compound  space group  method  remark  bulk modulus [GPa]
CaCu₃Si  I4mm  DFT-PBEsol  -  94
ZrPd2  Fddd  PET-OMat-S (machine-learned potential)  -  150
MnRhPtAl  F-43m  DFT-HSE06  doubtful: the cell is unstable against strain in DFT  188
Ti₄WPd₃  P4/mmm  PET-MAD-S 1.6 (machine-learned potential)  -  152
ordered Sr₀.₅Ca₀.₅Au  Fm3̄m  DFT-HSE06  -  42
Fe₈Co₃Ni  C2/m  MEAM (force field)  -  195
Ba₂AlGa₃Te₈  P4̄2m  PET-OMAD-S (machine-learned potential)  -  23
ordered Hf₀.₂₅Zr₀.₇₅Ga  Cm  PET-OMAD-S (machine-learned potential)  -  110